Simulation summary

## amorphous InGaZnO4, In atom (bonded to 5 O and 1 H; to 5 O without the defect; 2.16 Å from the defect) at interstitial H (charge -1; as H on metal; nearest metals Zn at 1.7 Å, Zn at 1.8 Å, In at 2.2 Å, Zn at 2.5 Å and In at 3.2 Å)
HSE06 on r²SCAN geometries results
remark: such values missed their lab check, which had only other elements; a learned potential made the glass; usually not the lowest form at this charge
quadrupole coupling C_Q of ¹¹⁵In: 241 MHz